First-principles data

| formula | case | method | remark | result |
|---|---|---|---|---|
| NH2/NH-terminated β-Si3N4(0001) (6.0 NH2 nm⁻², 6.0 NH nm⁻²) | band of the antisymmetric N-H stretch of weakly hydrogen-bonded NH2 bonded to Si (9 modes per cell), 1.5 nm² per periodic cell | DFT (PBEsol) | not checked against measurements | per-cell infrared absorption intensity for light polarized normal to the surface 70 km/mol |
| (2×1)-reconstructed Si(100) surface with each dimer capped by one OH and one H and all OH on the same side of the row | band of the antisymmetric C-H stretch of CH2 bonded to C and N (the lower in wavenumber of 2 such; one mode per cell) at the reacting site after the step O-H* + Hf(NEtMe)4 → O-Hf(NEtMe)3* + HNEtMe, 1.2 nm² per periodic cell | DFT (PBEsol) | not checked against measurements; the product may have lower forms; rough, from few k-points | I_IR per cell (in-plane, x + y) 38 km/mol |
| α-cristobalite SiO2(101) with 4.9 NH2 per nm² | band of the rock of CH3 bonded to C (mixed with the rock of CH3 bonded to N; rock of CH2 bonded to C and N; the highest in wavenumber of 4 such; one mode per cell) at the reacting site after the step N-H* + Hf(NEtMe)4 → N-Hf(NEtMe)3* + HNEtMe, 1.6 nm² cell | r2SCAN+rVV10 | not checked against measurements; one of several forms of this termination; the product may have lower forms | per-cell infrared absorption intensity for light polarized normal to the surface 12 km/mol |
| bare monoclinic HfO2(-111) | band of the antisymmetric C-H stretch of CH3 bonded to N (the higher in wavenumber of 2 such; one mode per cell) at the reacting site after the step SiMe3(NMe2) → SiMe3* + NMe2*, 1.3 nm² cell | DFT (PBEsol) | not checked against measurements; the product may have lower forms | per-cell infrared absorption intensity for light polarized normal to the surface 1.5 km/mol |
| hydroxylated monoclinic ZrO2(-111), with 2.3 terminal OH, 2.3 bridging OH and 2.3 H2O per nm² | band of the scissor of OH2 bonded to Zr (3 modes per cell), 1.3 nm² cell | rev-vdW-DF2 | not checked against measurements | per-cell infrared absorption intensity for light polarized normal to the surface 12 km/mol |
| otherwise H-covered Ge(110) | band of the rock of GeH3 bonded to Ge (2 modes per cell) at the reacting site after the step GeH4(g) → GeH3* + H* (at two bonded surface atoms (bare Ge and bare Ge)), 1.4 nm² cell | r2SCAN+rVV10 | not checked against measurements; this method's intensities are noisy on Si and Ge, and weak ones by twofold or more; the product may have lower forms | per-cell infrared absorption intensity for light polarized normal to the surface 1.6 km/mol |
| NH2/H-terminated AlN(10-10) (one NH2 on each surface Al, one H on each surface N) | band of the Al-N stretch of NH bonded to Al and Hf (mixed with the motion of the slab's own bonds; one mode per cell) at the reacting site after the step N-H* + Hf(NEtMe)4 → N-Hf(NEtMe)3* + HNEtMe, 0.9 nm² per periodic cell | DFT (PBEsol) | not checked against measurements; the product may have lower forms | per-cell infrared absorption intensity for light polarized normal to the surface 36 km/mol |
| pristine Ru(0001) slab | band of the bend of NH bonded to N and two Ru (the higher in wavenumber of 2 such; one mode per cell) at the reacting site after the step N2H4 → NHNH2* + H* (N2H4 dissociates at a bond to H), 1.0 nm² per periodic cell | DFT (PBEsol) | not checked against measurements; the product may have lower forms | per-cell infrared absorption intensity for light polarized normal to the surface 0.0 km/mol |
| diamond(111), with one H on each top C atom | band of the antisymmetric Si-C stretch of CH3 bonded to Si (mixed with the rock of CH3 bonded to Si; 2 modes per cell) at the reacting site after the step C-H* + SiMe3(NMe2) → C-SiMe3* + HNMe2, 0.9 nm² cell | DFT (PBEsol) | not checked against measurements; the product may have lower forms | per-cell infrared absorption intensity for light polarized normal to the surface 0.0 km/mol |
| fluorinated β-Ga2O3(010), with 2.9 terminal F and 8.7 bridging F per nm² | band of the Ga-F stretch of F bonded to Ga (4 modes per cell), 1.4 nm² per periodic cell | DFT (PBEsol) | not checked against measurements; rough, from few k-points | I_IR per cell (in-plane, x + y) 82 km/mol |